Calculated properties

crystal; space group; method; result
Y₃Sc₃RuTe₂; #189; r²SCAN; "electrons per atom (filled shells, Y 4d) 2.3; band centre from the Fermi level (filled shells, Y 4d) -2.05 eV; electrons per atom (filled shells, Sc 3d) 1.8; band centre from the Fermi level (filled shells, Sc 3d) -1.57 eV; electrons per atom (filled shells, Ru 4d) 7.5; band centre from the Fermi level (filled shells, Ru 4d) -2.39 eV"
BaCePb; P4/nmm; r²SCAN; "nearest neighbours (Ce–Pb) 3.40 Å; nearest neighbours (Ba–Pb) 3.69 Å"
La₂RhAu₃Ga₄; #115; r²SCAN; bulk modulus 106 GPa
Zr2NiRuBi2; I-42d; GW (G0W0@r²SCAN); "quasiparticle weight at valence top 0.76; quasiparticle weight at conduction bottom 0.73"